Simulation summary

Within r2SCAN meta-GGA, the coherent twin boundary with (112) as the twin plane in W (tungsten) in Im-3m (ε⊥ = −3% (tension positive), energies as enthalpies at the resulting constant normal stress) (remark: not checked against measurements) is found to have a planar fault energy of 978 mJ/m².
The coherent twin boundary with (111) as the twin plane in Al3Sc (scandium trialuminide) in Pm-3m (ε∥ = −2% (biaxial, in-plane, tension positive)) was studied in r2SCAN meta-GGA (remark: not checked against measurements), where its planar fault energy equals 107 mJ/m².
The coherent twin boundary on (10-11) in Cd in P63/mmc (after sliding sideways from the ideal structure) was studied in r2SCAN meta-GGA (remark: not checked against measurements; the crystal is soft or unstable, so it depends on the cell's height), where its planar fault energy equals 117 mJ/m².
The antiphase boundary on (112) in IrAl in Pm-3m (with a shift of 1/2[11-1], after sliding sideways from the ideal structure) was studied in RPBE on r²SCAN geometries (remark: the same calculation in r2SCAN missed its lab check), where its planar fault energy equals 920 mJ/m².